DFT results

| Crystal | Space group | Case | Theory | Remark | Result |
|---|---|---|---|---|---|
| hexagonal TaB2 (tantalum diboride) | P6/mmm | Ge hopping between interstitial positions | optB86b-vdW on r2SCAN geometries | not checked against measurements | activation energy for migration within the (001) plane 2.88 eV; upper bound on the migration barrier for three-dimensional diffusion 3.67 eV; highest saddle-point energy along the Ge diffusion path relative to bulk Ge 12.47 eV; energy of the true interstitial relative to the lowest-energy configuration, in which it occupies a host site 3.20 eV; Em for the direct interstitial mechanism, solute never residing on a host site 0.42 eV |
| antipolar orthorhombic (Pbca) HfO2 with Si on 3.12% of the cation sites and Ti on 3.12% of the cation sites | - | stress-free, one quasi-random Hf30SiTiO64 cell | r2SCAN | not checked against measurements | theoretical electronic band gap (counting any defect levels) 3.3 eV |
| gaseous ScCl3(PMe3)⁻ | - | doublet, anion of: trichloro(trimethylphosphine)scandium | ωB97X-D3(BJ) | - | minimum Sc–Cl distance between central atom and ligand 2.422 Å; longest Sc(center)–Cl(ligand) distance 2.455 Å; Sc–P distance 2.649 Å; smallest ∠(Cl–Sc–Cl) 113 deg; largest chlorine–scandium–chlorine bond angle 126 deg; Cl-Sc-P bond angle (min.) 82 deg |
| sphalerite (zinc(II) sulfide) | - | Al interstitial (Al_i) | r2SCAN | the guest may have taken a host atom's site; this charge state isn't settled | Bader charge of the Al atom in charge state +3 2.37 e; Bader charge of the Al atom in charge state +1 2.28 e |
| P-substituted γ-InSe (R3m, 2% P on the Se site, 3.4×10²⁰ cm⁻³) | - | bulk van der Waals crystal, ordered neutral dopants on the site next to 3 In in the layer's lower half along z, lattice fixed at undoped-host r2SCAN+rVV10 values, 3m site, without spin-orbit coupling | TASK on r2SCAN+rVV10 geometries | the same calculation in HSE06 missed its lab check; another form is close in energy, and other methods may prefer it | m_opt,c of the pristine host under rigid-band hole doping to the same carrier concentration 0.238 m0; Drude optical mass transverse to c for the rigid valence bands of the undoped host with the same number of holes 1.33 m0 |
| amorphous Al2SiO5 | - | reaction Al-O + NH3 → Al-NH2 + H-O of one molecule with one Al-O bond, at one 1.7 Å bond picked for a low transition state, with the attacked Al bonded to 4 O, and the leaving O to 2 Al at an angle of 126° to the bond | r2SCAN+rVV10 | not checked against measurements; a learned potential made the glass; other bonds change too; the search is unsure in glasses with a metal | energy of the molecular precursor state relative to the gas-phase molecule plus the empty glass -0.92 eV |
| SiO2/Si(110) stack | - | Si atom (bonded to 2 O at 1.61 to 1.62 Å, 1 N at 1.70 Å and 1 Si at 2.33 Å; bonded to the added N; 1.3 Å into the amorphous SiO2 from the interface) at a Si dangling bond (backed by two O and one Si) with added NH2 (charge 0; 1.7 Å into the amorphous SiO2 from the interface) in a stack | r2SCAN ΔSCF on HSE06 geometries | atoms' shifts narrowly missed their lab check; one small model of the interface; the frozen core made Si's shifts 12% too large in test molecules; includes this model's interface dipole | Si 2p CLS vs. the average BE inside defect-free Si 2.11 eV |
| In vacancy near the heterointerface of In0.5Ga0.5As grown pseudomorphically on InP(001) | - | 3.7 Å deep in InP, measured from interface 1, 4-fold coordinated by P | HSE06 | one site in one model; the defect moves or rebonds away from this site; not converged with the cell's size; this method missed its lab check | effective correlation energy U_eff at charge state 0 0.01 eV; effective correlation energy U_eff at charge state -1 -0.25 eV; effective correlation energy U_eff at charge state -2 0.01 eV |